1. cubic hafnium zirconium carbide (HfZrC) in #216: the RPA on formation and cohesion (on r2SCAN's orbitals) (remark: from hcp Zr) formation energy by the RPA -0.73 eV per atom
2. monoclinic magnesium tungsten oxide (MgWO4) in #12, interstitial chlorine: the study of a defect (r2SCAN, against HSE06's band edges) defect's formation energy in mid-gap, under the growth that favours it 1.78 eV, mid-gap cost of interstitial Cl from its element 0.58 eV
3. trigonal lead aluminum sulfide (PbAl2S3) in #164: DFT (r2SCAN) volume 23 Å³ per atom
4. tetragonal Zr2Nb2Si4Sb2SeS in #99: DFT (r2SCAN) mean surface energy of the equilibrium shape 0.70 J/m², share of the equilibrium shape on its main form of face 67 %, flatness of the equilibrium shape 4.31, elongation of the equilibrium shape 1, sphericity of the equilibrium shape 0.66, formation energy of a 5 nm particle -0.711 eV per atom
5. CaCu4O5 in Pmmn: r2SCAN+U+rVV10 density 5.78 g/cm³, energy above competing phases 69 meV/atom
6. Sc2Zr3WN6 in C2/m: DFT (r2SCAN) energy of formation -1.7 eV per atom
7. BeGa2O4 in R-3: r2SCAN+rVV10, averaged at 300 K mean hole mass 4.18 mₑ
8. triclinic lithium molybdenum rhenium telluride (LiMo3Re3Te8) in #1: r2SCAN+rVV10 density 8.53 g/cm³, energy above competing phases 29 meV/atom, cohesive energy 4.55 eV/atom
9. tetragonal calcium gold antimonide (Ca5Au2Sb) in #140, (112) surface: DFT (r2SCAN) work function 2.7 eV
10. tetragonal ordered Hf0.125Ti0.875O2 in #111: DFT (r2SCAN) energy of formation -3.4 eV per atom
11. trigonal AlAsO4 in #152, neutral oxygen vacancy: DFT (r2SCAN) change of the net moment by a vacancy 0.00 μB
12. Pd3Al4 in R3, no spin: DFT (r2SCAN) volume 17 Å³ per atom
13. monoclinic lithium bismuth titanium oxide (LiBiTiO4) in #14: r2SCAN+rVV10 density-of-states mass of the electrons 2.54 mₑ, density-of-states mass of the holes 3.77 mₑ, electrons' least distance to the next band, among the states near their edge 0.00 eV, electron mass in the lightest direction 0.68 mₑ, distance from the electrons' edge to the other spin's 0.00 eV, electrons' distance to the next band at their edge 0.01 eV
14. monoclinic tin iridium bromide (SnIrBr5) in #4: DFT (r2SCAN) (remark: with spin-orbit coupling) energy above competing phases 31 meV/atom
15. rhombohedral barium tin telluride (Ba3Sn2Te6) in #167: hybrid DFT (HSE06) energy of formation -1.2 eV per atom
16. SnWO4 in P213: DFT (r2SCAN) mean surface energy of the equilibrium shape 0.27 J/m², flatness of the equilibrium shape 1, elongation of the equilibrium shape 1, sphericity of the equilibrium shape 0.94, formation energy of a 5 nm particle -1.962 eV per atom
17. BaPtBi in P213: DFT (r2SCAN) shear modulus 12 GPa, Young's modulus 34 GPa
18. triclinic zirconium zinc gallium arsenide (ZrZnGa22As24) in #1: DFT (r2SCAN) net moment 0.0 μB per atom
19. Chevrel-phase Mo3Te4, (10-11) surface, sites: 2: RPA, on RPBE's structures adsorption energy of CO in the RPA -1.28 eV
20. cubic CsPb26Se26F in #225, (311) surface: DFT (r2SCAN) surface energy 0.3 J/m²
21. tetragonal Li2CdGeSe4 in #121: hybrid DFT (HSE06) theoretical band gap 2.4 eV [lab value: Li2CdGeSe4 (orthorhombic): band gap = 2.5 eV]
22. monoclinic scandium tantalum sulfide (Sc3Ta2S10) in #12: r2SCAN+D4 volume 22 Å³ per atom
23. Hg in R-3m: DFT (r2SCAN) net moment 0.0 μB per atom
24. cubic PoO2 in #225: DFT (r2SCAN) shear modulus 83 GPa, Young's modulus 217 GPa
25. orthorhombic hafnium germanide (HfGe) in #63: DFT (r2SCAN) bulk modulus 136 GPa
26. Cs2SrTaO4F in Cmcm: DFT (r2SCAN) theoretical least direct gap 4.85 eV
27. rhombohedral ordered Hf0.5Ti0.5N in #166, dilute Cu impurity: DFT (r2SCAN) heat of solution of Cu 1.51 eV, heat of solution of Cu at saturation 1.51 eV, change of volume by one atom of Cu -2.8 Å³, excess of the heat at saturation over that from the element 0.00 eV
28. tetragonal ScNi3 intermetallic in #92: DFT (r2SCAN) shear modulus 71 GPa, Young's modulus 186 GPa
29. monoclinic Ti2Nb3O7(PO4)3 in #13: hybrid DFT (HSE06) theoretical band gap 3.9 eV
30. ScHf5Pd16Si7 in Pmm2: DFT (r2SCAN) bulk modulus 190 GPa
31. tetragonal ZnAl2GeAs4 in #121: r2SCAN+rVV10 volume 23 Å³ per atom
32. orthorhombic Ga4As2O9 in #66: DFT (r2SCAN) density 5.30 g/cm³, energy above competing phases 72 meV/atom, cohesive energy 4.59 eV/atom